DFT results

Compound  Method  Remark  Energy of the substitutional Au above the most stable state of Au there [eV]  Energy of the pair of substitutional Au and a vacancy on Rh sites above the most stable state of Au there [eV]
Au diffusion along the Σ11 [1-10] symmetric tilt boundary with a (113) boundary plane in fcc Rh  RPBE  the same calculation in r2SCAN missed its lab check  0.00  1.17